Calculated properties

Task: estimate the GGA-PBEsol result for PbSe₂Ta (112̄0) (P6̄m2) (3.4 Å slab).
Answer: electron work function 4.5 eV

Task: estimate the rVV10 result for a thin film exposing the (101) face of As₂CaCo₂ (~11 Å thick, indexed on the ordered crystal's axes, outermost As replaced by P).
Answer: electron work function 4.7 eV

Q: What does GGA-PBEsol give for a thin film exposing the (101) face of ditantalum silicide (Ta₂Si) (around 10 angstroms thick, outermost silicon swapped out for zirconium)?
A: The electron work function is 3.7 eV.

Task: estimate the PBE+D3(BJ) result for a nanosheet of ordered Sn₀.₅Ge₀.₅Se₂ (P2/m) (2 monolayers) (remark: doubtful).
Answer: electron work function 5.7 eV

Task: estimate the GGA-PBEsol result for BiIn₂ (112̄0) (P6₃/mmc) (8.1 Å slab).
Answer: electron work function 3.8 eV

Q: What does r²SCAN give for Co₃Fe (111) (Pm3̄m) (6.0 Å slab)?
A: The electron work function is 5.0 eV.

Task: estimate the r²SCAN result for B19 IrW (100) (6.7 Å slab).
Answer: electron work function 5.1 eV

Q: What does LDA give for a nanosheet of BiSb₂ScTe₆ (Cm) (3 monolayers) (remark: doubtful)?
A: The electron work function is 5.7 eV.

Q: What does GGA-PBEsol give for CRu₂Si (100) (P2₁) (4.4 Å slab)?
A: The electron work function is 4.5 eV.

Q: What does GGA-PBE give for ordered Sn₀.₅Ge₀.₅ (0001) (R3̄m) (21.5 Å film with H-terminated surfaces) (remark: doubtful)?
A: The electron work function is 4.6 eV.

Task: estimate the GGA-PBEsol result for Rh₂Ru₅ (100) (C2/m) (4.4 Å slab).
Answer: electron work function 4.8 eV

Task: estimate the WC result for Br substituting for S (4-fold site) in a sheet of CaBiS2F (12.5% Br) (remark: doubtful).
Answer: electron work function 5.3 eV

Task: estimate the PW91 result for the (11-20) surface of PdNiAgIn2 (P3m1) (4.4 Å film).
Answer: electron work function 4.1 eV

Q: What does r²SCAN give for Li₂Si (112̄0) (R3̄m) (8.6 Å slab)?
A: The electron work function is 3.2 eV.

In the lab, WSi2 (I4/mmm) shows a work function of 4.7 eV (approximate mid-value of reported values).
Q: What does r2SCAN+SOC give for tetragonal tungsten disilicide (001) (I4/mmm) (15.6 Å slab)?
A: The electron work function is 4.6 eV.

Q: What does r²SCAN give for a thin film exposing the (001) face of AuCuSn (~13 Å thick ({001} of the parent tetragonal lattice), outermost Sn replaced by In)?
A: The electron work function is 4.3 eV.